First-principles data

Q: What does r²SCAN give for an O atom (neighbours Zn at 1.92 Å (which has 4 O), In at 2.05 Å (5 O), In at 2.13 Å (6 O); 3.24 Å from the defect) at an O vacancy holding one H (charge 0; as H on metal; the missing O was bonded to 1 In, 1 Ga and 2 Zn; nearest metals Ga at 2.0 Å, In at 2.1 Å, Zn at 2.1 Å, Ga at 2.9 Å and Zn at 3.3 Å) in a-InGaZnO4 obtained at a quenching rate of 3 K ps⁻¹ (remark: not checked against measurements; a learned potential made the glass; this form is never the stable one in HSE06)?
A: The ¹⁷O Fermi contact term is -37.3 MHz, the ¹⁷O hyperfine tensor eigenvalue closest to zero is -20.9 MHz, the ¹⁷O hyperfine principal value (intermediate in magnitude) is -21.5 MHz and the largest-magnitude ¹⁷O A-tensor principal component is -69.4 MHz.

Task: estimate the HSE result for an O vacancy with added F near the interface of SiO2 on the polar faces of 4H-SiC (3.1 Å deep in amorphous SiO2 measured from interface 1, SiO2 on the (0001) Si face of 4H-SiC) (remark: one site in one model; this method missed its lab check).
Answer: Fermi contact coupling of 29Si at the atom carrying the most spin, charge state 0 -1034.3 MHz

Task: estimate the rev-vdW-DF2 with spin-orbit coupling result for an antiparallel ZnBr2/SnS2 heterobilayer (CdI2-type ZnBr2 on top) in AbC AcB stacking (site letters run upward, cations lowercase and anions uppercase, layers constrained to equal in-plane lattice constants) (remark: not checked against measurements).
Answer: VBM with respect to the top-side vacuum level (at 0.28 of the way from Γ to M) -6.848 eV, share of the VBM partial charge density in layer 1 from the bottom 94 %, share of the VBM partial charge density in layer 2 from the bottom 6 %, E_CBM at M w.r.t. the vacuum above the top surface -5.338 eV, contribution of layer 1 from the bottom to the conduction band minimum 97 % and contribution of layer 2 from the bottom to the conduction band minimum 3 %

Q: What does LAK with a full core hole on r2SCAN geometries give for an O atom (of a hydroxyl; neighbours Ga at 1.89 Å (which has 4 O), In at 2.22 Å (6 O); H at 0.966 Å; 0.97 Å from the defect) at interstitial H (charge +1; as a hydroxyl; nearest metals Ga at 2.5 Å, In at 2.7 Å, In at 3.0 Å, In at 3.3 Å and Zn at 3.5 Å) in amorphous indium gallium zinc oxide with an atomic ratio of In:Ga:Zn = 2:1:1 (broadening = 1 eV, energy calibrated to expt. ZnO peak) (remark: such values missed their lab check; a learned potential made the glass)?
A: The photon energy at which the O K-edge absorption cross section first reaches 0.25 Mb is 533.63 eV, the E_centroid (O K-edge XAS, 528–548 eV) is 539.35 eV, the X-ray absorption peak energy Ep (O K edge, 1st of 2 peaks) is 535.4 eV and the E_peak (O K-edge XAS, 2nd of 2 peaks) is 541.1 eV.